| compound | symmetry | method | result |
|---|---|---|---|
| Sn3As2Se6 | P-3 | DFT (r2SCAN) | Voigt–Reuss–Hill shear modulus 11.34 GPa; Young's modulus (Voigt–Reuss–Hill average) 30.38 GPa; elastic stiffness c11 46.39 GPa; elastic stiffness c12 28.16 GPa; elastic stiffness c13 23.90 GPa; elastic stiffness c33 40.37 GPa |
| BaGa2SiN4 | I-42m | DFT-PBEsol | Voigt–Reuss–Hill shear modulus 59.48 GPa; Young's modulus (Voigt–Reuss–Hill average) 157.0 GPa; elastic stiffness c11 237.4 GPa; elastic stiffness c12 119.5 GPa; elastic stiffness c13 121.0 GPa |